RPBE on r²SCAN geometries predicts that La impurity in hexagonal HfB2 (hafnium diboride) (P6/mmm, no. 191) (rich limits set by the pure elements or spontaneous vacancies, ignoring other compounds) (remark: the same calculation in r2SCAN missed its lab check; may not be converged with the cell's size; this route is in doubt) has an equilibrium activation energy of diffusion by Hf vacancies, from its most stable site (Hf-rich) of 10.41 eV and an equilibrium activation energy of diffusion by Hf vacancies, from its most stable site (B-rich) of 7.48 eV. optB86b-vdW on r²SCAN geometries predicts that dissolved Ir in HfN (Fm-3m) (rich limits set by the pure elements or spontaneous vacancies, ignoring other compounds) (remark: the same calculation in r2SCAN missed its lab check) has an equilibrium activation energy of diffusion by Hf vacancies, from its most stable site (Hf-rich) of 5.92 eV, an equilibrium activation energy of diffusion by N vacancies, from its most stable site (Hf-rich) of 3.28 eV, an equilibrium activation energy of diffusion by Hf vacancies, from its most stable site (N-rich) of 2.73 eV and an equilibrium activation energy of diffusion by N vacancies, from its most stable site (N-rich) of 6.74 eV.